Relaxed structures from a DFT study of Al substituting for Si at the coincidence interface of Si-terminated NiSi2(111) with Ti-terminated TiN(111)

They can include metastable forms and reference structures, such as a clean host or a free molecule. Learned potentials proposed many of the starting structures, and made any amorphous part.

A periodic cell (AlN36Ni35Si69Ti48), relaxed in r2SCAN with the first 45 atoms held:
189
Lattice="9.52 3.2978 0 -7.616 6.5957 0 0 0 25.4853" pbc="T T T"
N 3.16 1.16 19.832
N 0.298 1.735 19.925
N 5.089 3.35 19.925
N -3.524 4.99 19.925
N -2.553 2.259 19.969
N 7.909 2.808 19.999
N 2.236 3.923 19.963
N -0.642 4.45 19.999
N -6.387 5.575 19.963
N 4.115 6.116 19.999
N 1.256 6.656 20.042
N -1.602 7.174 19.963
Ti 4.713 1.685 20.968
Ti 1.928 2.243 20.968
Ti -4.779 6.147 20.968
Ti -0.06 0.109 21.111
Ti 3.859 4.474 21.111
Ti -1.936 5.493 21.111
Ti -0.968 2.774 21.222
Ti -3.791 3.374 21.222
Ti 6.621 3.927 21.222
Ti 0.981 4.978 21.207
Ti 2.846 7.258 21.207
Ti -0.061 7.733 21.207
Si 1.123 2.339 23.24
Si 5.199 2.334 23.24
Si -4.46 5.403 23.24
Si 2.999 5.609 23.225
Si -0.523 5.67 23.225
Si 1.291 8.69 23.225
Si -2.553 2.259 23.274
Ni 3.16 1.16 23.7
Ni -0.689 1.115 23.899
Ni -2.493 4.446 23.899
Ni 5.044 4.515 23.899
Ni 1.221 4.475 24.158
Ni 3.162 7.718 24.158
Ni -0.617 7.777 24.158
Si -0.659 3.339 24.746
Si 3.171 3.349 24.654
Si 6.956 3.378 24.746
Si -6.358 6.672 24.654
Si -2.567 6.651 24.654
Si 5.086 6.657 24.746
Si 1.256 6.656 24.872
Si 3.159 1.16 0.647
Si -0.654 1.152 0.754
Si -2.543 4.457 0.753
Si 5.059 4.466 0.754
Si 1.254 4.462 0.905
Si -0.644 7.754 0.905
Si 3.155 7.753 0.906
Ni -0.674 3.33 1.597
Ni 3.195 3.332 1.55
Ni 6.956 3.394 1.598
Ni -2.592 6.638 1.551
Ni 5.1 6.649 1.597
Ni -6.356 6.7 1.551
Ni 1.256 6.656 1.701
Si 5.07 2.239 2.353
Si -2.552 2.259 2.416
Si 1.269 2.274 2.353
Si -0.672 5.543 2.36
Si 3.183 5.542 2.36
Si -4.476 5.56 2.353
Si 1.258 8.881 2.361
Si -0.657 3.343 3.927
Si 3.189 3.343 3.895
Si 6.961 3.372 3.928
Si -2.579 6.637 3.896
Si -6.362 6.688 3.896
Si 5.081 6.654 3.927
Si 1.256 6.655 3.973
Ni 5.085 2.224 4.685
Ni 1.275 2.294 4.685
Ni -0.663 5.544 4.676
Ni 3.178 5.548 4.676
Ni -4.496 5.554 4.684
Ni 1.254 8.873 4.677
Ni -2.553 2.259 4.766
Si -0.613 1.165 5.467
Si 3.159 1.159 5.484
Si 5.052 4.423 5.468
Si -2.575 4.485 5.468
Si 1.263 4.479 5.486
Si -0.633 7.738 5.486
Si 3.138 7.75 5.486
Si 5.058 2.216 7.04
Si 1.294 2.275 7.04
Si 3.157 5.55 7.021
Si -4.49 5.582 7.04
Si -0.653 5.562 7.021
Si 1.262 8.855 7.022
Si -2.554 2.259 7.072
Ni -0.592 1.141 7.762
Ni 3.159 1.159 7.776
Ni 5.018 4.417 7.763
Ni -2.564 4.517 7.763
Ni 1.279 4.498 7.808
Ni -0.626 7.714 7.808
Ni 3.113 7.755 7.809
Si -0.643 3.361 8.456
Si 6.966 3.351 8.456
Si 5.058 6.66 8.457
Si 3.131 3.271 8.745
Si -6.273 6.677 8.744
Si -2.616 6.723 8.745
Si 1.255 6.656 8.692
Si -0.609 1.141 10.086
Si 5.027 4.431 10.088
Si -2.558 4.501 10.087
Si 1.286 4.48 10.168
Si -0.645 7.717 10.168
Si 3.124 7.771 10.168
Ni 7.008 3.344 10.666
Ni -0.658 3.401 10.666
Ni 5.03 6.628 10.666
Ni 3.082 3.403 11.124
Ni -6.362 6.568 11.123
Ni -2.476 6.7 11.124
Ni 1.256 6.656 11.084
Al -2.553 2.26 11.593
Si 0.894 2.235 11.705
Si 5.221 2.581 11.704
Si -4.259 5.258 11.704
Si -0.632 5.46 11.67
Si 3.236 5.621 11.672
Si 1.163 8.887 11.67
Si 3.159 1.16 11.771
Ti -0.92 2.858 13.73
Ti -3.888 3.375 13.729
Ti 6.667 3.844 13.73
Ti 0.975 5.043 13.719
Ti 2.791 7.223 13.72
Ti -0.003 7.705 13.718
Ti 0.009 0.086 13.819
Ti 3.801 4.426 13.82
Ti -1.95 5.566 13.818
Ti 4.729 1.66 13.894
Ti 1.942 2.272 13.893
Ti -4.811 6.147 13.893
N -1.282 1.182 14.908
N -2.256 3.899 14.907
N 5.398 4.995 14.909
N 1.552 0.64 15.025
N 6.356 2.239 14.959
N 3.512 2.811 15.026
N 0.627 3.389 14.96
N -5.122 4.449 14.959
N 2.536 5.574 14.958
N -0.323 6.087 14.957
N -3.204 6.624 15.025
N 1.551 8.308 14.957
Ti -2.553 2.26 16.138
Ti 3.159 1.161 16.222
Ti 0.281 1.721 16.191
Ti 7.912 2.81 16.167
Ti 5.083 3.372 16.192
Ti 2.205 3.923 16.197
Ti -0.647 4.451 16.167
Ti -3.504 4.983 16.191
Ti -6.373 5.549 16.197
Ti 4.115 6.112 16.168
Ti 1.255 6.657 16.188
Ti -1.587 7.2 16.196
N -0.04 0.058 17.456
N 4.769 1.713 17.453
N 1.876 2.278 17.453
N -0.979 2.813 17.458
N -3.82 3.346 17.458
N 6.66 3.917 17.458
N 3.804 4.481 17.457
N 0.941 5.019 17.464
N -1.903 5.537 17.456
N -4.783 6.085 17.453
N 2.831 7.203 17.464
N -0.006 7.748 17.464
Ti 1.555 0.607 18.688
Ti -1.287 1.159 18.742
Ti 6.364 2.259 18.735
Ti 3.483 2.826 18.688
Ti 0.606 3.385 18.735
Ti -2.232 3.905 18.742
Ti -5.107 4.431 18.735
Ti 5.381 5.012 18.742
Ti -3.175 6.642 18.688
Ti 2.52 5.567 18.766
Ti -0.321 6.106 18.766
Ti 1.567 8.296 18.767

A periodic cell (AlN36Ni35Si69Ti48), relaxed in r2SCAN with the first 45 atoms held:
189
Lattice="9.52 3.2978 0 -7.616 6.5957 0 0 0 25.4853" pbc="T T T"
N 3.16 1.16 19.832
N 0.298 1.735 19.925
N 5.089 3.35 19.925
N -3.524 4.99 19.925
N -2.553 2.259 19.969
N 7.909 2.808 19.999
N 2.236 3.923 19.963
N -0.642 4.45 19.999
N -6.387 5.575 19.963
N 4.115 6.116 19.999
N 1.256 6.656 20.042
N -1.602 7.174 19.963
Ti 4.713 1.685 20.968
Ti 1.928 2.243 20.968
Ti -4.779 6.147 20.968
Ti -0.06 0.109 21.111
Ti 3.859 4.474 21.111
Ti -1.936 5.493 21.111
Ti -0.968 2.774 21.222
Ti -3.791 3.374 21.222
Ti 6.621 3.927 21.222
Ti 0.981 4.978 21.207
Ti 2.846 7.258 21.207
Ti -0.061 7.733 21.207
Si 1.123 2.339 23.24
Si 5.199 2.334 23.24
Si -4.46 5.403 23.24
Si 2.999 5.609 23.225
Si -0.523 5.67 23.225
Si 1.291 8.69 23.225
Si -2.553 2.259 23.274
Ni 3.16 1.16 23.7
Ni -0.689 1.115 23.899
Ni -2.493 4.446 23.899
Ni 5.044 4.515 23.899
Ni 1.221 4.475 24.158
Ni 3.162 7.718 24.158
Ni -0.617 7.777 24.158
Si -0.659 3.339 24.746
Si 3.171 3.349 24.654
Si 6.956 3.378 24.746
Si -6.358 6.672 24.654
Si -2.567 6.651 24.654
Si 5.086 6.657 24.746
Si 1.256 6.656 24.872
Si 3.16 1.162 0.648
Si -0.653 1.156 0.755
Si -2.545 4.46 0.754
Si 5.06 4.467 0.755
Si 1.255 4.464 0.906
Si -0.643 7.755 0.906
Si 3.154 7.754 0.906
Ni -0.676 3.336 1.598
Ni 3.196 3.334 1.551
Ni 6.959 3.395 1.599
Ni -2.591 6.641 1.552
Ni 5.098 6.65 1.598
Ni -6.356 6.702 1.55
Ni 1.256 6.656 1.704
Si 5.072 2.243 2.354
Si -2.553 2.261 2.416
Si 1.268 2.278 2.35
Si -0.672 5.548 2.367
Si 3.183 5.543 2.364
Si -4.474 5.563 2.35
Si 1.26 8.882 2.362
Si 3.189 3.347 3.896
Si -0.66 3.353 3.929
Si 6.966 3.375 3.93
Si -2.576 6.645 3.897
Si -6.36 6.692 3.895
Si 5.08 6.658 3.928
Si 1.257 6.657 3.978
Ni 5.088 2.233 4.687
Ni 1.27 2.3 4.679
Ni 3.176 5.55 4.685
Ni -4.492 5.561 4.679
Ni -0.664 5.555 4.69
Ni 1.261 8.872 4.68
Ni -2.554 2.263 4.764
Si -0.614 1.167 5.465
Si 3.157 1.167 5.474
Si 5.053 4.43 5.476
Si -2.575 4.489 5.471
Si 1.259 4.482 5.493
Si -0.631 7.751 5.494
Si 3.148 7.753 5.487
Si 5.057 2.231 7.042
Si 1.284 2.283 7.032
Si -4.48 5.591 7.034
Si -0.655 5.581 7.04
Si 3.153 5.551 7.031
Si 1.275 8.852 7.028
Si -2.555 2.264 7.07
Ni -0.595 1.136 7.758
Ni 3.151 1.175 7.761
Ni 5.017 4.427 7.774
Ni -2.564 4.521 7.766
Ni 1.267 4.501 7.816
Ni -0.623 7.745 7.819
Ni 3.139 7.755 7.809
Si -0.648 3.357 8.465
Si 6.966 3.37 8.487
Si 5.071 6.662 8.486
Si 3.119 3.282 8.741
Si -6.265 6.675 8.734
Si -2.616 6.741 8.719
Si 1.263 6.67 8.684
Si -0.59 1.113 10.076
Si 5.014 4.438 10.089
Si -2.544 4.525 10.086
Si 1.26 4.479 10.179
Si -0.636 7.767 10.183
Si 3.183 7.764 10.165
Ni -0.712 3.316 10.678
Ni 6.997 3.424 10.716
Ni 5.109 6.608 10.716
Ni 1.312 6.705 11.04
Ni 3.075 3.42 11.113
Ni -6.355 6.562 11.114
Ni -2.524 6.768 11.064
Si -2.544 2.269 11.645
Al -0.638 5.485 11.623
Si 0.915 2.249 11.694
Si 5.202 2.566 11.684
Si -4.249 5.289 11.696
Si 3.246 5.636 11.678
Si 1.157 8.905 11.677
Si 3.141 1.175 11.781
Ti -0.934 2.858 13.702
Ti -3.879 3.364 13.697
Ti 6.673 3.855 13.696
Ti 0.982 5.032 13.747
Ti 2.795 7.221 13.729
Ti -0.005 7.696 13.722
Ti 0.013 0.08 13.825
Ti 3.799 4.423 13.82
Ti 4.731 1.662 13.893
Ti 1.938 2.27 13.897
Ti -1.959 5.569 13.854
Ti -4.813 6.143 13.898
N -1.283 1.181 14.898
N 6.358 2.243 14.95
N -2.259 3.895 14.907
N 5.399 4.994 14.898
N 1.553 0.641 15.029
N 3.512 2.809 15.027
N 0.622 3.386 14.962
N -5.12 4.443 14.954
N 2.538 5.573 14.962
N -0.323 6.085 14.966
N -3.208 6.626 15.029
N 1.55 8.306 14.959
Ti -2.553 2.259 16.13
Ti 3.16 1.159 16.224
Ti 0.28 1.723 16.189
Ti 7.91 2.809 16.162
Ti 5.086 3.371 16.186
Ti 2.21 3.923 16.201
Ti -0.647 4.45 16.171
Ti -3.509 4.98 16.193
Ti -6.376 5.55 16.198
Ti 4.116 6.111 16.165
Ti 1.253 6.657 16.192
Ti -1.588 7.199 16.199
N -0.04 0.057 17.455
N 4.77 1.715 17.453
N 1.874 2.277 17.453
N -0.981 2.811 17.457
N -3.819 3.344 17.456
N 6.659 3.917 17.455
N 3.806 4.48 17.456
N 0.94 5.017 17.466
N -1.904 5.536 17.458
N -4.783 6.084 17.454
N 2.833 7.202 17.465
N -0.006 7.749 17.464
Ti 1.554 0.606 18.688
Ti -1.287 1.158 18.74
Ti 6.364 2.26 18.734
Ti 3.483 2.826 18.688
Ti 0.605 3.384 18.735
Ti -2.232 3.905 18.742
Ti -5.107 4.431 18.735
Ti 5.381 5.011 18.74
Ti -3.175 6.642 18.689
Ti 2.521 5.566 18.767
Ti -0.321 6.106 18.768
Ti 1.567 8.296 18.767

A slab (AlN36Ni35Si69Ti48, net moment 7.3 μB), relaxed in r2SCAN with the first 45 atoms held:
189
Lattice="9.52 3.2978 0 -7.616 6.5957 0 0 0 36.29" pbc="T T F"
N 3.157 1.159 12.534
N 0.295 1.735 12.628
N 5.086 3.35 12.628
N -3.527 4.989 12.628
N -2.555 2.259 12.672
N 7.907 2.807 12.701
N 2.234 3.922 12.666
N -0.645 4.449 12.701
N -6.39 5.574 12.666
N 4.113 6.116 12.701
N 1.253 6.656 12.745
N -1.605 7.173 12.666
Ti 4.711 1.685 13.67
Ti 1.925 2.243 13.67
Ti -4.781 6.147 13.67
Ti -0.062 0.108 13.814
Ti 3.856 4.473 13.814
Ti -1.939 5.492 13.814
Ti -0.971 2.774 13.925
Ti -3.793 3.373 13.925
Ti 6.619 3.927 13.925
Ti 0.979 4.978 13.91
Ti 2.844 7.257 13.91
Ti -0.063 7.733 13.91
Si 1.121 2.339 15.942
Si 5.196 2.333 15.942
Si -4.462 5.402 15.942
Si 2.997 5.608 15.928
Si -0.526 5.669 15.928
Si 1.288 8.69 15.928
Si -2.555 2.259 15.977
Ni 3.157 1.159 16.403
Ni -0.691 1.114 16.601
Ni -2.496 4.445 16.601
Ni 5.042 4.515 16.601
Ni 1.219 4.474 16.86
Ni 3.159 7.717 16.86
Ni -0.619 7.776 16.86
Si -0.662 3.339 17.449
Si 3.169 3.348 17.356
Si 6.954 3.377 17.449
Si -6.36 6.671 17.356
Si -2.569 6.651 17.356
Si 5.083 6.656 17.449
Si 1.253 6.656 17.575
Ti -0.02 0.059 6.503
Ti 4.748 1.711 6.5
Ti 1.884 2.261 6.501
Ti -0.971 2.808 6.504
Ti -3.823 3.355 6.504
Ti 6.649 3.91 6.504
Ti 3.792 4.461 6.503
Ti 0.934 5.008 6.506
Ti -1.917 5.554 6.503
Ti -4.776 6.102 6.5
Ti 2.839 7.203 6.506
Ti -0.014 7.756 6.506
N 1.566 0.608 7.653
N -1.289 1.157 7.664
N 6.33 2.256 7.66
N 3.476 2.811 7.653
N 0.62 3.358 7.66
N -2.235 3.905 7.664
N -5.095 4.458 7.66
N 5.379 5.01 7.664
N 2.523 5.561 7.663
N -0.33 6.102 7.663
N -3.187 6.652 7.653
N 1.566 8.302 7.663
Ti 3.157 1.159 8.859
Ti 0.298 1.712 8.882
Ti -2.555 2.258 8.896
Ti 7.915 2.805 8.894
Ti 5.066 3.358 8.882
Ti 2.209 3.914 8.883
Ti -0.648 4.456 8.894
Ti -3.508 5.002 8.882
Ti -6.37 5.556 8.882
Ti 4.108 6.109 8.894
Ti 1.253 6.655 8.903
Ti -1.599 7.199 8.883
N 4.754 1.71 10.138
N 1.881 2.267 10.138
N -4.78 6.096 10.138
N -0.036 0.053 10.16
N -0.97 2.806 10.169
N -3.822 3.358 10.169
N 6.646 3.91 10.169
N 3.796 4.478 10.16
N 0.943 5.013 10.172
N -1.904 5.542 10.16
N 2.831 7.208 10.172
N -0.015 7.745 10.172
Ti 1.559 0.603 11.382
Ti 6.359 2.259 11.441
Ti 3.474 2.821 11.381
Ti 0.604 3.381 11.44
Ti -5.107 4.432 11.44
Ti -3.178 6.648 11.382
Ti -1.287 1.155 11.452
Ti -2.234 3.908 11.452
Ti 5.375 5.009 11.452
Ti 2.515 5.564 11.475
Ti -0.323 6.108 11.475
Ti 1.568 8.294 11.475
Si 3.155 1.159 18.835
Si -0.654 1.151 18.947
Si -2.545 4.459 18.945
Si 5.058 4.464 18.947
Si 1.252 4.465 19.096
Si 3.151 7.747 19.095
Si -0.644 7.752 19.096
Ni 3.187 3.332 19.739
Ni -2.595 6.644 19.736
Ni -6.357 6.689 19.736
Ni -0.674 3.333 19.788
Ni 6.956 3.388 19.79
Ni 5.096 6.649 19.785
Ni 1.252 6.654 19.907
Si 5.064 2.243 20.548
Si 1.264 2.263 20.54
Si -4.473 5.56 20.548
Si -2.555 2.257 20.599
Si -0.682 5.545 20.556
Si 3.183 5.539 20.556
Si 1.257 8.881 20.564
Si -0.659 3.342 22.118
Si 3.173 3.343 22.087
Si 6.96 3.371 22.122
Si -6.359 6.668 22.085
Si -2.579 6.652 22.084
Si 5.083 6.655 22.116
Si 1.252 6.654 22.183
Ni 5.066 2.248 22.889
Ni -2.553 2.257 22.937
Ni 1.26 2.26 22.874
Ni -0.684 5.549 22.88
Ni 3.184 5.544 22.88
Ni -4.474 5.555 22.889
Ni 1.254 8.875 22.896
Si 1.249 4.46 23.64
Si -0.643 1.168 23.693
Si 3.153 1.158 23.676
Si 5.065 4.445 23.694
Si -2.572 4.458 23.694
Si 3.151 7.749 23.676
Si -0.652 7.75 23.676
Si 1.255 2.256 25.216
Si 5.057 2.256 25.228
Si 3.162 5.55 25.222
Si -4.466 5.555 25.227
Si -0.666 5.551 25.222
Si 1.251 8.856 25.235
Si -2.553 2.258 25.255
Ni 1.248 4.457 25.93
Ni -0.646 1.159 26.02
Ni 3.158 1.157 26.005
Ni 5.06 4.448 26.02
Ni -2.568 4.455 26.022
Ni -0.653 7.752 26.004
Ni 3.15 7.752 26.005
Si -0.647 3.363 26.809
Si 3.142 3.359 26.807
Si 6.966 3.354 26.795
Si 1.248 6.641 26.805
Si 5.048 6.648 26.8
Si -6.361 6.657 26.797
Si -2.555 6.651 26.798
Si -0.65 1.148 28.384
Si 3.171 1.149 28.378
Si -2.569 4.44 28.386
Al 1.25 4.45 28.368
Si 5.065 4.448 28.385
Si -0.656 7.751 28.378
Si 3.151 7.761 28.377
Ni -0.699 3.322 29.107
Ni 3.202 3.326 29.105
Ni 6.966 3.35 29.077
Ni -2.55 6.635 29.084
Ni 5.04 6.649 29.085
Ni -6.351 6.66 29.081
Ni 1.247 6.703 29.104
Si -2.584 2.242 29.797
Si 5.081 2.235 29.798
Si 1.254 2.254 29.765
Si -4.46 5.549 29.787
Si -0.652 5.546 29.763
Si 3.148 5.551 29.762
Si 1.258 8.875 29.793

A slab (AlN36Ni35Si69Ti48, net moment 7.3 μB), relaxed in r2SCAN with the first 45 atoms held:
189
Lattice="9.52 3.2978 0 -7.616 6.5957 0 0 0 36.29" pbc="T T F"
N 3.157 1.159 12.534
N 0.295 1.735 12.628
N 5.086 3.35 12.628
N -3.527 4.989 12.628
N -2.555 2.259 12.672
N 7.907 2.807 12.701
N 2.234 3.922 12.666
N -0.645 4.449 12.701
N -6.39 5.574 12.666
N 4.113 6.116 12.701
N 1.253 6.656 12.745
N -1.605 7.173 12.666
Ti 4.711 1.685 13.67
Ti 1.925 2.243 13.67
Ti -4.781 6.147 13.67
Ti -0.062 0.108 13.814
Ti 3.856 4.473 13.814
Ti -1.939 5.492 13.814
Ti -0.971 2.774 13.925
Ti -3.793 3.373 13.925
Ti 6.619 3.927 13.925
Ti 0.979 4.978 13.91
Ti 2.844 7.257 13.91
Ti -0.063 7.733 13.91
Si 1.121 2.339 15.942
Si 5.196 2.333 15.942
Si -4.462 5.402 15.942
Si 2.997 5.608 15.928
Si -0.526 5.669 15.928
Si 1.288 8.69 15.928
Si -2.555 2.259 15.977
Ni 3.157 1.159 16.403
Ni -0.691 1.114 16.601
Ni -2.496 4.445 16.601
Ni 5.042 4.515 16.601
Ni 1.219 4.474 16.86
Ni 3.159 7.717 16.86
Ni -0.619 7.776 16.86
Si -0.662 3.339 17.449
Si 3.169 3.348 17.356
Si 6.954 3.377 17.449
Si -6.36 6.671 17.356
Si -2.569 6.651 17.356
Si 5.083 6.656 17.449
Si 1.253 6.656 17.575
Ti -0.02 0.06 6.503
Ti 4.747 1.712 6.5
Ti 1.883 2.262 6.5
Ti -0.972 2.809 6.504
Ti -3.823 3.356 6.504
Ti 6.648 3.911 6.504
Ti 3.792 4.462 6.503
Ti 0.934 5.009 6.506
Ti -1.917 5.555 6.503
Ti -4.777 6.103 6.5
Ti 2.839 7.204 6.506
Ti -0.014 7.757 6.506
N 1.566 0.609 7.653
N -1.289 1.158 7.664
N 6.33 2.257 7.66
N 3.475 2.812 7.653
N 0.62 3.359 7.66
N -2.235 3.905 7.664
N -5.096 4.458 7.66
N 5.379 5.011 7.664
N 2.523 5.561 7.663
N -0.33 6.103 7.663
N -3.187 6.653 7.653
N 1.566 8.303 7.663
Ti 3.157 1.159 8.859
Ti 0.298 1.713 8.882
Ti -2.555 2.259 8.896
Ti 7.915 2.806 8.893
Ti 5.065 3.359 8.882
Ti 2.208 3.914 8.882
Ti -0.648 4.457 8.894
Ti -3.509 5.003 8.882
Ti -6.371 5.556 8.882
Ti 4.108 6.109 8.894
Ti 1.253 6.656 8.902
Ti -1.599 7.199 8.882
N 4.754 1.711 10.138
N 1.881 2.267 10.138
N -4.78 6.096 10.138
N -0.037 0.053 10.159
N -0.97 2.806 10.169
N -3.822 3.358 10.169
N 6.646 3.91 10.169
N 3.795 4.478 10.16
N 0.943 5.013 10.172
N -1.904 5.543 10.159
N 2.83 7.209 10.172
N -0.015 7.746 10.172
Ti 1.559 0.603 11.382
Ti 6.359 2.259 11.441
Ti 3.474 2.821 11.381
Ti 0.604 3.381 11.44
Ti -5.107 4.433 11.44
Ti -3.178 6.649 11.382
Ti -1.287 1.155 11.452
Ti -2.234 3.908 11.452
Ti 5.375 5.009 11.452
Ti 2.515 5.564 11.475
Ti -0.324 6.109 11.475
Ti 1.567 8.294 11.475
Si 3.158 1.159 18.836
Si -0.653 1.152 18.946
Si -2.546 4.458 18.946
Si 5.057 4.464 18.946
Si 1.253 4.466 19.095
Si -0.642 7.753 19.095
Si 3.152 7.751 19.095
Ni 3.188 3.333 19.738
Ni -2.591 6.642 19.739
Ni -6.356 6.694 19.739
Ni -0.673 3.334 19.787
Ni 6.956 3.39 19.788
Ni 5.094 6.648 19.787
Ni 1.254 6.655 19.904
Si 5.065 2.243 20.545
Si 1.265 2.268 20.545
Si -4.473 5.561 20.545
Si -2.555 2.258 20.597
Si -0.677 5.544 20.559
Si 3.181 5.538 20.559
Si 1.257 8.883 20.56
Si -0.659 3.345 22.117
Si 3.175 3.345 22.086
Si 6.96 3.374 22.118
Si -2.574 6.649 22.086
Si -6.358 6.678 22.087
Si 5.08 6.655 22.117
Si 1.254 6.657 22.18
Ni 5.069 2.246 22.884
Ni -2.555 2.26 22.936
Ni 1.261 2.274 22.884
Ni -0.674 5.547 22.887
Ni 3.178 5.542 22.887
Ni -4.474 5.557 22.884
Ni 1.256 8.88 22.887
Si -0.643 1.173 23.686
Si 3.155 1.161 23.671
Si 5.065 4.443 23.686
Si -2.572 4.461 23.687
Si 1.252 4.465 23.668
Si -0.648 7.752 23.668
Si 3.15 7.753 23.668
Si 1.255 2.263 25.221
Si 5.061 2.254 25.221
Si -4.466 5.559 25.221
Si -0.662 5.552 25.223
Si 3.165 5.552 25.223
Si 1.251 8.866 25.224
Si -2.557 2.26 25.255
Ni -0.643 1.165 26.011
Ni 3.155 1.16 25.999
Ni 5.058 4.447 26.011
Ni -2.565 4.465 26.011
Ni 1.253 4.463 25.994
Ni -0.649 7.752 25.994
Ni 3.15 7.754 25.994
Si -0.657 3.363 26.791
Si 3.156 3.357 26.792
Si 6.968 3.359 26.79
Si -6.366 6.658 26.792
Si -2.559 6.655 26.793
Si 1.25 6.656 26.792
Si 5.057 6.651 26.79
Si -0.648 1.16 28.391
Si 3.157 1.155 28.368
Si 5.064 4.448 28.391
Si -2.561 4.453 28.391
Si 1.27 4.461 28.361
Si -0.652 7.731 28.362
Si 3.14 7.761 28.361
Ni 3.157 3.348 29.076
Ni 6.971 3.309 29.056
Ni -0.616 3.382 29.057
Ni -6.359 6.655 29.076
Ni -2.561 6.654 29.077
Ni 1.252 6.651 29.083
Ni 5.018 6.668 29.056
Si 1.247 2.256 29.783
Si 5.063 2.26 29.782
Si -4.459 5.548 29.783
Si 3.158 5.549 29.781
Si -0.657 5.554 29.782
Si 1.255 8.854 29.781
Al -2.556 2.255 29.853
